Within r2SCAN meta-GGA, CuSn₂Zr [P4/nmm, #129] is found to have a room-temperature resistivity of 29.2 μΩ cm.
Within r2SCAN meta-GGA, MgPd₅Se [P4/mmm, #123] is found to have a room-temperature resistivity of 27.3 μΩ cm.
InLiPd₄Si [P4/mmm, #123] was studied in r2SCAN meta-GGA, where its room-temperature resistivity equals 7.4 μΩ cm.
Ba₂SnTl₃ [P3m1, #156] was studied in r2SCAN meta-GGA, where its room-temperature resistivity equals 139.1 μΩ cm.
Within r2SCAN meta-GGA, PtScZn [Cmcm, #63] is found to have a room-temperature resistivity of 14.6 μΩ cm.
Within DFT (PBEsol), Li₂PtZn [F4̄3m, #216] is found to have a room-temperature resistivity of 8.3 μΩ cm.
Within r2SCAN meta-GGA, C49 HfSi₂ [Cmcm, #63] is found to have a room-temperature resistivity of 16.8 μΩ cm. Experiment gives it a resistivity of 62 μΩ cm (bulk cast sputtering target).
Within r2SCAN meta-GGA, Al₂GaPt₂ [P3̄m1, #164] is found to have a room-temperature resistivity of 7.6 μΩ cm.
Within r2SCAN meta-GGA, ScGaAl3 [Cmmm] is found to have a room-temperature resistivity of 12.8 μΩ cm.
Within r2SCAN meta-GGA, Li2ZnGe [P63/mmc] is found to have a room-temperature resistivity of 27.5 μΩ cm.
Mo₂P₃V [P6̄2m, #189] was studied in r2SCAN meta-GGA, where its room-temperature resistivity equals 21.3 μΩ cm.
Within r2SCAN meta-GGA, LaThBe2Si2 [P-3m1] is found to have a room-temperature resistivity of 30.9 μΩ cm.